Simulation summary

an O vacancy with added NH near the interface of amorphous SiO2 on amorphous InGaZnO4 (6.4 Å into the amorphous InGaZnO4 from interface 1) was studied in HSE06 (remark: one site in one model; a nearby site is lower; a lower state of another sort isn't counted; a lower structure may be missing; not checked against measurements), where its energy needed to detach the bound NH as a free radical when the Fermi level lies at the conduction band minimum (CBM) of amorphous InGaZnO4 equals 4.62 eV.